DFT results

* MgMo2O4 [Fd-3m]: r²SCAN+U D_calc 5.49 g/cm³, energy relative to competing phases -4 meV per atom
* InHf5 [Cmmm]: DFT (r2SCAN) D_calc 12.69 g/cm³, energy relative to competing phases 18 meV per atom, energy of cohesion 5.81 eV/atom, DOS at E_F 1.10 per eV per atom
* BiSn [I-4m2]: r²SCAN+rVV10 D_calc 8.97 g/cm³, energy relative to competing phases 91 meV per atom, energy of cohesion 2.92 eV/atom, DOS at E_F 0.53 per eV per atom
* DyICl2 [Cmcm]: optB88-vdW D_calc 5.35 g/cm³, energy relative to competing phases 35 meV per atom
* Cu2Ni5Sb [I4/mmm]: r²SCAN+rVV10 D_calc 9.73 g/cm³, energy relative to competing phases 35 meV per atom, energy of cohesion 4.48 eV/atom, DOS at E_F 0.63 per eV per atom
* Bi3Ca6O [Cc]: r²SCAN+rVV10 D_calc 4.45 g/cm³, energy relative to competing phases 158 meV per atom, energy of cohesion 3.73 eV/atom, DOS at E_F 0.09 per eV per atom
* orthorhombic ZnCu2SiS4: r²SCAN+rVV10 D_calc 4.09 g/cm³, energy relative to competing phases -16 meV per atom, energy of cohesion 4.06 eV/atom [experimental value: density 3.97 g/cm³ (orthorhombic wurtz-stannite, calculated from X-ray cell)]
* TiTe5 [Cmcm]: optB86b-vdW D_calc 6.04 g/cm³, energy relative to competing phases 6 meV per atom, DOS at E_F 0.21 per eV per atom